Computed values

- V2Te3 (vanadium telluride) in R-3, +2% (0001) biaxial strain, out-of-plane dimension fixed: PET-OMat-S (machine-learned potential) E(ε) − E(0) 5.882 meV atom⁻¹, mean in-plane normal stress in the tension-positive convention 1.749 GPa